Calculated properties

Task: estimate the VASP (PBEsol, Makov-Payne) result for threefold-coordinated F adjacent to Si in 6 nm HfO2 on 3 nm SiO2.
Answer: binding energy 0.346 eV, memory window 2.68 V, log10 of the retention time in s 3.11 and log10 of the erase time in s -4.28